We ran r²SCAN+U on a random alloy of Ni0.75Mg0.25O (space group Fm-3m) and found that its mean nearest-neighbour Ni–O distance is 2.09 Å and its mean nearest-neighbour Mg–O distance is 2.09 Å.
When a Zn-on-Si antisite defect in wurtzite-derived ZnSiN2 is calculated with hybrid DFT (HSE06), the E_ZPL (electron capture, initial charge -1) is 3.14 eV, the lattice reorganization energy λ (e⁻ capture, initial q = -1) is 0.56 eV, the average phonon energy for electron capture in charge state -1 is 75 meV, the lower bound to the Huang-Rhys S factor for electron capture at a centre in charge state -1 is 7.5, the configuration-coordinate crossing-point barrier for electron capture by the -1 charge state is 2.96 eV and the vertical emission energy for radiative electron capture by the -1 state is 2.58 eV.